{"formula": "antifluorite Mg2Sn", "case": "+2% biaxial strain in the (001) plane", "xc": "r2SCAN meta-GGA", "minimum optical phonon frequency ω_min at the Γ point (imaginary modes negative) [1/cm]": 182.9}